Computed values

CoSi (P213), H trapped at a vacancy of Si, H next to 3 Co by DFT-r2SCAN -> H vibrational energy ħω (lowest of three modes, frozen host lattice) 127 meV, intermediate ħω of the three localized H modes in a rigid host lattice 127 meV, energy of the highest of the three local vibrational modes of H in a frozen host lattice 135 meV